DFT results

According to PBE, AuPt3 (Pm-3m, no. 221) (remark: doubtful: it includes the strain energy of another functional's geometry) has an energy of mixing from Pt and Au in the Fm-3m structure of 54.81 meV/atom.
According to PET-MAD-S 1.6 (machine-learned potential), TiHfGe2Si2 (F222, no. 22) has a volume of 16 Å³ per atom.